DFT results

Compound; Space group; System; Functional; E_vac − E_VBM [eV]
zirconium titanate (ZrTiO4); P-421m, tetragonal; (100) face, slab thickness = 11.8 Å; PBEsol; 7.37